Calculated properties

crystal	case	method	mean manganese–ligand oxygen bond length [Å]	mean bond length ⟨Mn–Ow⟩ [Å]	number of solute–outer water hydrogen bonds with the solute as donor	number of H-bonds accepted from outer-shell waters
[Mn(NO3)(H2O)5]²⁺ in aqueous solution	octahedral, quintet, ligand bound by 1 O; ligand, in any protonation state: nitrate	B3LYP-D4/C-PCM with 12 explicit outer waters	2.259	2.003	9	1